Compound  Space group  System  Method  Remark  Result  measured
Li9PN2  #166  -  PET-OMAD-S+D3(BJ) (machine-learned potential)  -  volume 12.7 Å³/atom  -
rock-salt NbC  #225  (110)-oriented surface, 7.9-Å-thick slab  DFT (PBEsol)  -  DOS within ~0.2 eV of EF 0.529 states/eV per atom  -
A-type Sc2O3  -  -  r2SCAN meta-GGA  -  theoretical maximum gap around the Fermi energy 3.969 eV; theoretical energy separation between the highest filled and lowest empty states 3.969 eV  Sc2O3 (Ia-3): band gap = 5.7 eV
Ti3Se4  P63/m  (0001) surface, 3.6 Å film  DFT-LDA  doubtful: it includes the strain energy of another functional's geometry  specific surface energy 0.68 J/m^2  -
ZnHg2Cd2S5  #44  -  DFT (PBEsol)  -  polycrystalline shear wave velocity 1.786 km s⁻¹; Debye characteristic temperature from elastic data 208.1 K  -
BeZnSTe  Cm  (010) surface, 7.7 Å film  HSE06@PBE  -  theoretical E_gap 3.21 eV  -
Mg4AsBr4Cl  #174  -  r2SCAN meta-GGA  -  ΔHf -1.49 eV/atom  -
MgZnCl4  C2/m  -  PBE+D3(BJ)  without LO-TO splitting  highest optical phonon frequency at Γ 326 cm-1  -
Cd3Pb9Se4S2Te6  #12  -  DFT (PBEsol)  doubtful  me* 0.17 mₑ  -
PtNi  #166  iridium-for-platinum substitution, 1 in every 16 substituted  DFT-LDA  -  cell parameter a 2.663 Å; cell parameter along the c axis 12.42 Å; doped-site bond distance d_avg, averaged over the 12 nearest neighbours 2.600 Å; volumetric strain based on volume per atom -0.247 %  -
SnPb2Se3  #164  -  r2SCAN meta-GGA  -  cell parameter a 4.332 Å; cell parameter along the c axis 10.62 Å; density ρ 7.410 g/cm3; average nearest-neighbor distance 3.053 Å; shortest nearest-neighbor distance 3.024 Å  -
HgCd3MgTe5  #44  neutral antisite tellurium on the cadmium sublattice (site 2 of 3), relative to the pure elements, supercell of 30 atoms  PET-OMat-S (machine-learned potential)  -  formation energy E_f 1.99 eV  -